First-principles data

Crystal	Symmetry	Case	Functional	Remark	Result	experiment
MoGeSi	Cmmm	-	PET-OMat-S (machine-learned potential)	-	Debye temperature derived from elastic moduli 583.6 K	-
HfSeTe	-	2D slab	PBE+D3(BJ)	-	a-axis lattice constant 3.817 Å; average distance from each atom to its closest neighbor 2.740 Å; vertical distance between the top and bottom atoms 3.368 Å	-
NbMoS4	Cm	-	optB88-vdW	-	E_form -1.17 eV per atom	-
SnPbCSi	Pmm2	1 + 1 superlattice	DFT (LDA)	-	DOS within ~0.4 eV of E_F 0.234 states/eV per atom	-
PZO	P4mm	-	DFT-PBE	-	density 7.735 g/cm3; average distance from each atom to its closest neighbor 2.141 Å; a-axis lattice constant 4.151 Å; lattice constant c 4.316 Å; average distance between each Zr atom and its closest neighbour 1.966 Å	PbZrO3 (Pbam): density 8.3 g/cm³
WS2	-	sheet, two layers, turned 180°, S over W	optB88-vdW	-	binding energy per unit area between the two layers 0.432 J/m2	-
Mn3Sn	P63/mmc	-	DFT-PBE	-	net spin moment 1.30 μB/atom	-
Co2NiCu	P2/m	-	EAM (force field)	-	bulk elastic modulus 167 GPa	-
MnFeCoNi2	Pm	1 + 1 superlattice	RPBE	-	DOS within ~0.4 eV of E_F 1.176 states/eV per atom; spin polarization near E_F -31.89 %; largest atomic spin magnetic moment 3.107 Bohr magnetons	-
TiMo2RuCN	Imm2	1 + 1 superlattice	LAK	-	DOS within ~0.4 eV of E_F 0.492 states/eV per atom	-
molybdenum ditelluride	-	2D slab, two layers, parallel, Te over Te	DFT-r2SCAN	-	ionization potential 4.98 eV	-
ordered PdSi0.5Ge0.5	Pmc21	1 + 1 superlattice	DFT-PBEsol	-	computed E_g 0.00 eV	-
ordered Ga0.5Al0.5P	Pmc21	-	GFN1-xTB (tight binding)	-	volume per atom 21.9 Å^3/atom	-
Mn3Fe3Ge2	P-6m2	-	DFT-PBE	doubtful: it includes the strain energy of another functional's geometry	E_form -0.04 eV per atom	-
HfZrTa2S8	P2/m	-	DFT (LDA)	-	DOS within ~0.4 eV of E_F 0.352 states/eV per atom	-
FeCoB2	Pmn21	-	DFT-PBE	-	a-axis lattice constant 2.991 Å; lattice constant b 5.317 Å; lattice constant c 3.959 Å; density 7.196 g/cm3; average distance from each atom to its closest neighbor 1.960 Å; average nearest-neighbor distance around Co (CN = 7) 2.112 Å	-
molybdenum disulphide	-	2D slab, two layers, turned 180°, S over Mo	DFT-r2SCAN	-	E_vac − E_CBM 4.26 eV	-
Be4IBr6Cl	Pm	1 + 1 superlattice	r²SCAN+D3(BJ)	-	volume per atom 27.1 Å^3/atom	-
Ag2AlInTe4	P2221	2 + 2 superlattice	DFT-r2SCAN	-	CBM effective mass 0.11 m_e	-
InGaSeTe	-	sheet, two layers, parallel, Se over Te	PBE+D3(BJ)	doubtful	ionization potential 4.90 eV	-
hafnium diselenide	-	2D slab, two layers, parallel, Se over Hf	PBE+D3(BJ)	-	computed E_g 0.36 eV	-
Bi2SSe2	-	2D slab, two layers, turned 180°, Se over Bi	PBEsol+D3(BJ)	-	E_vac − E_CBM 4.92 eV	-
tin ditelluride	-	2D slab, two layers, turned 180°, Te over Te	PBE+D3	doubtful	DOS within ~0.2 eV of E_F 0.430 states/eV per atom	-
CuAu-ordered GaP0.5As0.5	P-4m2	-	DFT-r2SCAN	-	C33 129.3 GPa; C44 66.09 GPa; Hill-averaged Poisson ratio 0.230; H_V (empirical estimate) 7.943 GPa; longitudinal sound velocity v_l (polycrystalline) 5.622 km/s; transverse elastic wave velocity in the polycrystal 3.329 km/s	-